cobalt tribromide (space group P6$_3$/mcm) | LDA (remark: doubtful: it includes the strain energy of another functional's geometry) | enthalpy of formation: -0.67 eV atom⁻¹
TiSi (space group Cmmm) | GGA-PBEsol | enthalpy of formation: -0.62 eV atom⁻¹ [experimental value: TiSi (orthorhombic, Pnma): formation enthalpy -39.2 kcal/mol, or -0.85 eV/atom]
Ge$_3$Sn$_3$Si$_2$ (space group Cm) | GGA-PBEsol | enthalpy of formation: 0.08 eV atom⁻¹
Pb4TeSSe2 (space group #139) | LAK | enthalpy of formation: -0.65 eV atom⁻¹
Zn5S4Te (space group I-4m2) | AM05 | enthalpy of formation: -0.58 eV atom⁻¹
Zr$_4$NbN$_5$ (space group C2/m) | GGA-PBE | enthalpy of formation: -1.61 eV atom⁻¹
Hf3Se5Te (space group R3), sheet, 1 layer | PBE+D3(BJ) | enthalpy of formation: -1.14 eV atom⁻¹
AlIn3SbAs3 (space group R3m) | GGA-PBEsol | enthalpy of formation: -0.18 eV atom⁻¹
PtTe (space group R$\bar{3}$m) | GGA-PBE | enthalpy of formation: -0.35 eV atom⁻¹
hafnium germanate (space group P2$_1$/m) | GGA-PBE | enthalpy of formation: -2.49 eV atom⁻¹
SrLi$_3$ (space group Fm$\bar{3}$m) | GGA-PBEsol | enthalpy of formation: 0.07 eV atom⁻¹
SrTe$_2$O$_6$ (space group Cmcm) | GGA-PBEsol | enthalpy of formation: -1.55 eV atom⁻¹
NaMnFeAs2 (space group Cmme) | SevenNet-0 (machine-learned potential) | enthalpy of formation: -0.27 eV atom⁻¹
MoW$_3$Ge$_4$Si$_4$ (space group I4mm) | PET-OMat-S (machine-learned potential) | enthalpy of formation: -0.14 eV atom⁻¹
Cd$_2$TiSnO$_6$ (space group R3) | GGA-PBE (remark: doubtful: it includes the strain energy of another functional's geometry) | enthalpy of formation: -1.81 eV atom⁻¹
galena (lead sulphide) | PET-OMAD-S (machine-learned potential) | enthalpy of formation: -0.55 eV atom⁻¹ [experimental value: formation enthalpy -100.4 kJ/mol (298 K)]